DFT results

a-Si$_{0.5}$Ti$_{0.25}$La$_{0.16}$Sr$_{0.09}$O$_{1.83}$ by r²SCAN+rVV10 (remark: a learned potential made the glass) => average La Born effective charge Z* 4.07 e, average O Born effective charge Z* -1.97 e, average Si Born effective charge Z* 3.42 e, average Sr Born effective charge Z* 2.60 e, average Ti Born effective charge Z* 4.11 e
amorphous Hf93La7 oxynitride with 35% N by r²SCAN+rVV10 (remark: a learned potential made the glass) => average Hf Born effective charge Z* 4.87 e, average La Born effective charge Z* 4.41 e, average N Born effective charge Z* -3.27 e, average O Born effective charge Z* -2.69 e
amorphous Al58Si25Ti11La6 oxide by r²SCAN+rVV10 (remark: a learned potential made the glass) => average Al Born effective charge Z* 2.84 e, average La Born effective charge Z* 4.03 e, average O Born effective charge Z* -1.88 e, average Si Born effective charge Z* 3.28 e, average Ti Born effective charge Z* 3.97 e
a-Si$_{0.83}$P$_{0.17}$O$_{2.085}$ by r²SCAN+rVV10 (remark: a learned potential made the glass) => average O Born effective charge Z* -1.57 e, average P Born effective charge Z* 3.38 e, average Si Born effective charge Z* 3.26 e
a-Sn$_{0.44}$Al$_{0.3}$Si$_{0.14}$In$_{0.12}$O$_{1.79}$ by r²SCAN+rVV10 (remark: a learned potential made the glass) => average Al Born effective charge Z* 2.92 e, average In Born effective charge Z* 3.35 e, average O Born effective charge Z* -1.95 e, average Si Born effective charge Z* 3.30 e, average Sn Born effective charge Z* 3.99 e
a-Ta$_{0.46}$Ti$_{0.31}$Pb$_{0.23}$O$_{2}$ by r²SCAN+rVV10 (remark: a learned potential made the glass) => average O Born effective charge Z* -2.55 e, average Pb Born effective charge Z* 3.30 e, average Ta Born effective charge Z* 6.13 e, average Ti Born effective charge Z* 4.88 e
a-Si$_{0.58}$Ca$_{0.16}$Ti$_{0.15}$B$_{0.11}$O$_{1.785}$ by r²SCAN+rVV10 (remark: a learned potential made the glass; the cells have voids) => average B Born effective charge Z* 2.29 e, average Ca Born effective charge Z* 2.39 e, average O Born effective charge Z* -1.77 e, average Si Born effective charge Z* 3.34 e, average Ti Born effective charge Z* 3.88 e
a-La$_{0.6}$Al$_{0.21}$Hf$_{0.19}$O$_{1.595}$ by r²SCAN+rVV10 (remark: a learned potential made the glass) => average Al Born effective charge Z* 2.71 e, average Hf Born effective charge Z* 4.68 e, average La Born effective charge Z* 4.08 e, average O Born effective charge Z* -2.44 e
a-In$_{0.39}$Ga$_{0.3}$Zn$_{0.19}$Sn$_{0.12}$O$_{1.465}$ by r²SCAN+rVV10 (remark: a learned potential made the glass) => average Ga Born effective charge Z* 2.95 e, average In Born effective charge Z* 3.26 e, average O Born effective charge Z* -2.08 e, average Sn Born effective charge Z* 3.96 e, average Zn Born effective charge Z* 2.18 e
a-Si$_{0.25}$Sb$_{0.07}$Te$_{0.68}$ by r²SCAN+rVV10 (remark: a learned potential made the glass) => average Sb Born effective charge Z* 2.58 e, average Si Born effective charge Z* 1.85 e, average Te Born effective charge Z* -0.96 e
a-Si$_{0.58}$La$_{0.3}$Ca$_{0.12}$O$_{1.73}$ by r²SCAN+rVV10 (remark: a learned potential made the glass) => average Ca Born effective charge Z* 2.42 e, average La Born effective charge Z* 3.97 e, average O Born effective charge Z* -1.93 e, average Si Born effective charge Z* 3.19 e
a-SiBO$_{x}$N$_{y}$ (Si:B = 70:30, O:N = 69:31) by r²SCAN+rVV10 (remark: a learned potential made the glass) => average B Born effective charge Z* 2.07 e, average N Born effective charge Z* -2.00 e, average O Born effective charge Z* -1.70 e, average Si Born effective charge Z* 3.21 e
a-Ge$_{0.4}$Zr$_{0.4}$Hf$_{0.2}$O$_{2}$ by r²SCAN+rVV10 (remark: a learned potential made the glass) => average Ge Born effective charge Z* 3.70 e, average Hf Born effective charge Z* 4.94 e, average O Born effective charge Z* -2.24 e, average Zr Born effective charge Z* 5.03 e
a-Al$_{0.65}$Hf$_{0.19}$Ti$_{0.16}$O$_{1.675}$ by r²SCAN+rVV10 (remark: a learned potential made the glass) => average Al Born effective charge Z* 2.97 e, average Hf Born effective charge Z* 4.67 e, average O Born effective charge Z* -2.10 e, average Ti Born effective charge Z* 4.39 e
a-Si$_{0.57}$Hf$_{0.29}$Pb$_{0.14}$O$_{1.86}$ by r²SCAN+rVV10 (remark: a learned potential made the glass) => average Hf Born effective charge Z* 4.53 e, average O Born effective charge Z* -1.95 e, average Pb Born effective charge Z* 2.86 e, average Si Born effective charge Z* 3.39 e
a-Si$_{0.56}$Ge$_{0.23}$Na$_{0.21}$O$_{1.685}$ by r²SCAN+rVV10 (remark: a learned potential made the glass) => average Ge Born effective charge Z* 3.19 e, average Na Born effective charge Z* 1.09 e, average O Born effective charge Z* -1.61 e, average Si Born effective charge Z* 3.15 e
a-Ge$_{0.32}$Te$_{0.35}$S$_{0.33}$ by r²SCAN+rVV10 (remark: a learned potential made the glass) => average Ge Born effective charge Z* 2.35 e, average S Born effective charge Z* -1.88 e, average Te Born effective charge Z* -0.42 e
a-HfScO$_{x}$N$_{y}$ (Hf:Sc = 65:35, O:N = 50:50) by r²SCAN+rVV10 (remark: a learned potential made the glass) => average Hf Born effective charge Z* 4.75 e, average N Born effective charge Z* -3.34 e, average O Born effective charge Z* -2.72 e, average Sc Born effective charge Z* 3.80 e
a-Si$_{0.45}$Al$_{0.42}$Hf$_{0.13}$O$_{1.79}$ by r²SCAN+rVV10 (remark: a learned potential made the glass) => average Al Born effective charge Z* 2.79 e, average Hf Born effective charge Z* 4.37 e, average O Born effective charge Z* -1.80 e, average Si Born effective charge Z* 3.26 e
amorphous Bi41La30W19Te10 oxide by r²SCAN+rVV10 (remark: a learned potential made the glass) => average Bi Born effective charge Z* 3.80 e, average La Born effective charge Z* 4.30 e, average O Born effective charge Z* -2.26 e, average Te Born effective charge Z* 3.54 e, average W Born effective charge Z* 5.08 e
amorphous Al45Si25Ge19La11 oxide by r²SCAN+rVV10 (remark: a learned potential made the glass) => average Al Born effective charge Z* 2.77 e, average Ge Born effective charge Z* 3.34 e, average La Born effective charge Z* 3.94 e, average O Born effective charge Z* -1.80 e, average Si Born effective charge Z* 3.19 e
a-Si$_{0.71}$B$_{0.29}$O$_{1.855}$ by r²SCAN+rVV10 (remark: a learned potential made the glass; the cells have voids) => average B Born effective charge Z* 2.20 e, average O Born effective charge Z* -1.58 e, average Si Born effective charge Z* 3.23 e
a-Ta$_{0.54}$Hf$_{0.25}$Zr$_{0.21}$O$_{2.27}$ by r²SCAN+rVV10 (remark: a learned potential made the glass) => average Hf Born effective charge Z* 5.28 e, average O Born effective charge Z* -2.46 e, average Ta Born effective charge Z* 5.84 e, average Zr Born effective charge Z* 5.42 e
a-Ge$_{0.17}$Sb$_{0.34}$Se$_{0.49}$ by r²SCAN+rVV10 (remark: a learned potential made the glass) => average Ge Born effective charge Z* 2.10 e, average Sb Born effective charge Z* 2.06 e, average Se Born effective charge Z* -2.21 e